DFT results

BiGeTe3 [C2/m] (at 300 K) was studied in r2SCAN+rVV10, where its lattice thermal conductivity within one 100 nm grain (a) equals 0.35 W/(m K), its lattice thermal conductivity within one 100 nm grain (b) equals 1.0 W/(m K) and its lattice thermal conductivity within one 100 nm grain (c) equals 1.5 W/(m K).